DFT results

YbNi$_{4}$Au in F-43m, cubic | DFT-r2SCAN | mass density 12.28 g cm⁻³ | signed distance to the hull of all other phases (positive above) 67 meV per atom | atomisation energy per atom 4.26 eV/atom | DOS at the Fermi level 1.56 per eV per atom
Ag$_{3}$SI in R3, rhombohedral | r²SCAN+D4 | magnetization M 0.0 Bohr magnetons per atom
RbNbO$_{3}$ in P4mm, tetragonal | a learned potential, harmonic, on a structure that the potential relaxed and DFT didn't | lowest Γ-point optical phonon frequency from a machine-learned potential (negative if imaginary) -186 cm^-1 | maximum phonon frequency at Γ from a machine-learned interatomic potential (no NAC) 677 cm^-1 | lowest vibrational wavenumber among modes that double the unit cell (machine-learned force field, negative when imaginary) -175 cm^-1 | frequency of the most unstable phonon mode with a machine-learned interatomic potential (negative, or 0 if all modes are stable) -186 cm^-1 | MLIP maximum phonon frequency 885 cm^-1
YF$_{5}$ in Cmmm, orthorhombic | DFT-PBE | heat of formation -2.7 eV/atom
LuTaOs$_{2}$ in Fm-3m, cubic, spin-restricted | DFT-r2SCAN | calculated E$_{gap}$ 0.0 eV
PdRuF6 in R-3 | r²SCAN linear response, Monte Carlo | T_N (linear response) 192 K
RbCrZrF$_{7}$ in Cmcm, orthorhombic | r²SCAN+U (remark: the magnetic order is undecided) | magnetization M 0.0 Bohr magnetons per atom
MnPt(CN)$_{2}$ in Cmcm, orthorhombic | DFT-r2SCAN | mass density 6.83 g cm⁻³ | signed distance to the hull of all other phases (positive above) 296 meV per atom | atomisation energy per atom 5.58 eV/atom | DOS at the Fermi level 0.08 per eV per atom
LiMnO2 in Imma | r²SCAN+U | magnetization M 0.0 Bohr magnetons per atom
Al3RhO6 in R3 | DFT-PBEsol | mean linear thermal expansion coefficient at 300 K (full QHA, PBEsol) 5.7 10⁻⁶/K | magnitude ratio of negative to positive mode contributions to the CTE at 300 K (PBEsol) 0.0 %
ordered Cs$_{0.5}$Li$_{0.5}$Pb in Fd-3m, cubic | DFT-r2SCAN | volume per atom 40 Å³ per atom
Cs$_{2}$NaAlF$_{6}$ in Fm-3m, cubic | PBE0 | heat of formation -3.3 eV/atom
CdFeO3 in Cm | DFT-r2SCAN | mass density 6.85 g cm⁻³ | atomisation energy per atom 4.19 eV/atom
Ba$_{2}$MgFeO$_{6}$ in Fm-3m, cubic | DFT-HSE06 | calculated E$_{gap}$ 0.0 eV
Li$_{4}$GeO$_{3}$(O$_{2}$) in P2$_{1}$, monoclinic | the RPA on the volume (on PBEsol's orbitals) | V$_{0}$ (RPA) 10.33 Å³ per atom
Fe$_{2}$O$_{3}$ in Pnma, orthorhombic | DFT-PBE | calculated min. direct gap 0.93 eV; vs experiment: Fe2O3 (corundum, R-3c): smallest direct gap 2.58 eV (photoelectrochemical spectral response)
ZnTh$_{2}$HfP$_{2}$N$_{8}$ in C2, monoclinic | DFT-PBEsol | heat of formation -1.2 eV/atom
K$_{3}$BeF$_{5}$ in P-43m, cubic | DFT-HSE06 | heat of formation -3.1 eV/atom
NbRhAs in Pnma, orthorhombic | DFT-r2SCAN | compression modulus 216 GPa
Nd$_{2}$SnO$_{2}$ in I4/mmm, tetragonal | DFT-r2SCAN (remark: 4f levels left out) | calculated E$_{gap}$ 0.0 eV
Sc$_{4}$Rh$_{3}$Ge$_{4}$ in C2/m, monoclinic | DFT-PBE | heat of formation -0.9 eV/atom
Ca$_{2}$Fe$_{2}$O$_{5}$ in P4/mmm, tetragonal | r²SCAN+U | heat of formation -2.4 eV/atom; vs experiment: Ca2Fe2O5 (Pnma): formation enthalpy -2124.2 kJ/mol (298 K)
Mn$_{2}$FeTaO$_{6}$ in R3, rhombohedral | r²SCAN+U | maximum atomic magnetic moment μ$_{max}$ 4.15 μB | magnetization 0.51 T | energy of the lowest non-ferromagnetic order relative to the ferromagnetic state -114 meV per magnetic atom
Zr$_{2}$O$_{3}$Te in P4/nmm, tetragonal | r²SCAN+rVV10 | volume per atom 15 Å³ per atom
Sr$_{2}$NiH$_{4}$ in C2/c, monoclinic | DFT-r2SCAN | ε$_{∞}$ (r2SCAN) 5.93
Cs$_{3}$Au$_{3}$As$_{2}$ in Cmce, orthorhombic | DFT-HSE06 | calculated E$_{gap}$ 1.9 eV
KCuTi$_{2}$S$_{4}$ in R-3m, rhombohedral | DFT-r2SCAN (remark: the magnetic order is undecided) | maximum atomic magnetic moment μ$_{max}$ 0.70 μB | magnetization 0.15 T | magnitude of the spin polarization at the Fermi level 63 % | energy of the lowest non-ferromagnetic order relative to the ferromagnetic state -1 meV per magnetic atom
AgTaWO6 in R3 | DFT-r2SCAN | magnetization M 0.0 Bohr magnetons per atom
Ca$_{12}$Ni$_{2}$Pb$_{3}$ in I4/mmm, tetragonal | DFT-r2SCAN | mass density 3.87 g cm⁻³ | signed distance to the hull of all other phases (positive above) 53 meV per atom | atomisation energy per atom 2.87 eV/atom | DOS at the Fermi level 0.30 per eV per atom
Ti$_{2}$Ni in I4/mcm, tetragonal | DFT-r2SCAN | magnetization M 0.0 Bohr magnetons per atom
ZnAlHfN$_{3}$ in R3m, rhombohedral | DFT-r2SCAN | volume per atom 12 Å³ per atom
CrPS$_{3}$ in P31m, trigonal | DFT-r2SCAN | mass density 2.99 g cm⁻³ | signed distance to the hull of all other phases (positive above) 74 meV per atom | atomisation energy per atom 3.73 eV/atom